{"compound": "hydroxylated anatase TiO2(001) slab with 4.7 terminally bound OH per nm² of surface", "system": "Ti atom (in C3H8O2Ti; bonded to 2 O, and to 2 O of the surface) of the adsorbed product of the step (O)2Ti(OiPr)2* + H2O → (O)2Ti(OH)(OiPr)* + iPrOH (earlier: Ti(OiPr)4 binds at O-H and loses OiPr as iPrOH, then the grafted group loses OiPr as iPrOH to another O-H), adsorbed at an areal density of 0.78/nm²", "method": "r2SCAN+rVV10", "remark": "the real surface's full reconstruction is left out; the product may have lower forms", "minimum bond distance r_min(Ti–O) [angstrom]": 1.77, "max. Ti-O bond distance [angstrom]": 1.83, "d_min(Ti_ads–O_surf) [angstrom]": 1.80, "length of the longest bond from titanium to surface oxygen [angstrom]": 1.81, "Δz above the uppermost heavy atom of the adsorbate-free surface [angstrom]": 1.1}